Calculated properties

With PBE, we obtain for the (001) surface of Fe2SbAsS2 (P-1) (10.8 Å film) (remark: doubtful: it includes the strain energy of another functional's geometry) a surface energy γ of 1.15 J/m^2.
Calculations on the (11-20) surface of Cd2HgS2Se (P3m1) (8.5 Å film) with PBEsol (remark: doubtful: it includes the strain energy of another functional's geometry) yield a surface energy γ of 0.31 J/m^2.
Calculations on the (10-10) surface of Li3YBi2 (P-3m1) (16.1 Å film) with PBE yield a surface energy γ of 0.79 J/m^2.
With PBEsol, we obtain for a (110) slab of Ti2ZrN2O (I4mm) (4.4 Å film) a surface energy γ of 1.28 J/m^2.
With LDA, we obtain for the (001) surface of rock-salt MgS (Fm-3m) (15.5 Å film) (remark: doubtful: it includes the strain energy of another functional's geometry) a surface energy γ of 0.69 J/m^2.
Calculations on the (100) surface of CdZn4STe4 (Imm2) (6.5 Å film) with PET-MAD-S 1.6 (machine-learned potential) yield a surface energy γ of 0.38 J/m^2.
Calculations on a (110) slab of Zn6K2O7 (P4_2/mnm) (7.7 Å film) with TPSS (remark: doubtful: it includes the strain energy of another functional's geometry) yield a surface energy γ of 0.90 J/m^2.
With r2SCAN+D3(BJ), we obtain for a (11-20) slab of Al5AsSb4 (R3m) (8.6 Å film) (remark: doubtful: it includes the strain energy of another functional's geometry) a surface energy γ of 0.76 J/m^2.
With WC, we obtain for a (010) slab of GeSiO4 (Pc) (7.1 Å film) (remark: doubtful: it includes the strain energy of another functional's geometry) a surface energy γ of 1.47 J/m^2.
With WC, we obtain for a (11-20) slab of Sn2GeSeTe2 (P3m1) (6.5 Å film) (remark: doubtful: it includes the strain energy of another functional's geometry) a surface energy γ of 0.48 J/m^2.
With RPBE, we obtain for a (010) slab of MoW (Cmmm) (6.7 Å film) (remark: doubtful: it includes the strain energy of another functional's geometry) a surface energy γ of 2.95 J/m^2.
With PET-OMat-S (machine-learned potential), we obtain for the (11-20) surface of In3PAs2 (P3m1) (4.3 Å film) a surface energy γ of 0.39 J/m^2.
With PET-OMAD-S (machine-learned potential), we obtain for a (11-20) slab of Pb2SeTe (R-3m) (8.9 Å film) a surface energy γ of 0.32 J/m^2.
With PBE, we obtain for a (010) slab of NiPtSi2 (Pmc2_1) (11.7 Å film) a surface energy γ of 1.96 J/m^2.
With PBE, we obtain for the (010) surface of AuCu3Sn4 (C2/m) (10.7 Å film) a surface energy γ of 0.71 J/m^2.
With PET-OMat-S+D3(BJ) (machine-learned potential), we obtain for the (100) surface of Mg5ZnO6 (C2/m) (9.0 Å film) a surface energy γ of 2.62 J/m^2.
Calculations on a (100) slab of MnP-type NiSi (Pnma) (7.8 Å film) with revPBE (remark: doubtful: it includes the strain energy of another functional's geometry) yield a surface energy γ of 1.93 J/m^2.
With PBE, we obtain for a (001) slab of TiZrO4 (P2/c) (5.2 Å film) a surface energy γ of 0.93 J/m^2.
Calculations on a (100) slab of AgAu3Pd2 (C2/m) (6.9 Å film) with LDA (remark: doubtful: it includes the strain energy of another functional's geometry) yield a surface energy γ of 1.59 J/m^2.
With PBE, we obtain for a (11-20) slab of trigonal NbLiO3 (7.7 Å film) (remark: doubtful: it includes the strain energy of another functional's geometry) a surface energy γ of 1.12 J/m^2.
Calculations on the (11-20) surface of BaSi2 (P6/mmm) (16.4 Å film) with r2SCAN+SOC (remark: doubtful: it includes the strain energy of another functional's geometry) yield a surface energy γ of 0.31 J/m^2.
With PBEsol, we obtain for a (010) slab of NbTaHfC3 (Imm2) (4.5 Å film) a surface energy γ of 2.03 J/m^2.
Calculations on a (11-20) slab of Al4P3Sb (R3m) (4.0 Å film) with PET-OMAD-S (machine-learned potential) yield a surface energy γ of 0.69 J/m^2.
Calculations on a (101) slab of TiSb2 (I4/mcm) (6.5 Å film) with MACE-MPA-0 (machine-learned potential) yield a surface energy γ of 0.77 J/m^2.
Calculations on a (11-20) slab of NiCoGeSi3 (R3m) (3.9 Å film) with PBE yield a surface energy γ of 1.27 J/m^2.
Calculations on a (100) slab of NiBe3 (I4/mmm) (6.3 Å film) with PBEsol yield a surface energy γ of 2.57 J/m^2.
Calculations on a (110) slab of bcc Ta (4.6 Å film) with EAM (force field) yield a surface energy γ of 1.75 J/m^2. In the lab, Ta (bcc, Im-3m) shows a mean surface energy of 2.8 J/m².
With LDA, we obtain for a (010) slab of TiHfO4 (P2_12_12) (10.1 Å film) (remark: doubtful: it includes the strain energy of another functional's geometry) a surface energy γ of 1.51 J/m^2.
Calculations on the (110) surface of NiAl (P213) (9.8 Å film) with PBE yield a surface energy γ of 2.08 J/m^2.
Calculations on a (11-20) slab of NbTaC2 (P-6m2) (4.5 Å film) with r2SCAN (remark: doubtful: it includes the strain energy of another functional's geometry) yield a surface energy γ of 2.66 J/m^2.
Calculations on a (010) slab of TiZrSi2 (Pmc2_1) (5.2 Å film) with PBE yield a surface energy γ of 2.25 J/m^2.
Calculations on a (0001) slab of hcp Li (5.0 Å film) with revPBE (remark: doubtful: it includes the strain energy of another functional's geometry) yield a surface energy γ of 0.51 J/m^2.